First-principles data

antimonselite (diantimony triselenide), P(Se) defect, at the 4c position, 3 × Sb at ⟨d⟩ = 2.87 Å by HSE06 -> nearest-neighbor P-Se distance (charge state +1) 2.31 Å, off-centre displacement of the P atom at charge +1 0.69 Å, nearest-neighbor P-Sb distance (charge state -1) 2.58 Å, off-centre displacement of the P atom at charge -1 0.05 Å